Mo (space group Im3̄m), ordered alloy formed by replacing 1 out of every 16 Mo atoms with Cu, neutral Mo₁₅Cu supercell, space group Pm-3m, uniaxial tension along [100], transverse stresses relaxed / RPBE (remark: not checked against measurements; earlier instabilities weren't tested) / ideal strength in tension (first peak of the true stress vs. strain curve) 21.6 GPa / ε_eng at peak tensile stress 12.5 % / solute-induced relative change in the host's ideal strength in tension -21.0 %
Cu (space group Fm3̄m), ordered alloy formed by replacing 1 out of every 16 Cu atoms with Ge, neutral Cu₁₅Ge cell of space group Im-3m, uniaxial tension along [110], other stress components relaxed / GGA-PBEsol (remark: not checked against measurements; earlier instabilities weren't tested) / ideal strength in tension (first peak of the true stress vs. strain curve) 5.04 GPa / ε_eng at peak tensile stress 7.5 % / solute-induced relative change in the host's ideal strength in tension -11.2 %
Al3 Ni2 (space group P3̄m1), Ni2Al3-type (D5₁₃), [0001] uniaxial-stress tension / RPBE (remark: the same calculation in r2SCAN missed its lab check) / ideal strength in tension (first peak of the true stress vs. strain curve) 20.2 GPa
Ru (space group P6₃/mmc), ordered alloy formed by replacing 1 out of every 16 Ru atoms with Ge, neutral Ru₁₅Ge supercell, space group P6̄m2, uniaxial tension along [0001], all other stress components relaxed / r2SCAN meta-GGA (remark: not checked against measurements; run without spin, though a magnetic state lies lower at the highest stress; earlier instabilities weren't tested; the pure host has one before its peak) / ideal strength in tension (first peak of the true stress vs. strain curve) 33.5 GPa / ε_eng at peak tensile stress 11.2 % / solute-induced relative change in the host's ideal strength in tension -26.4 %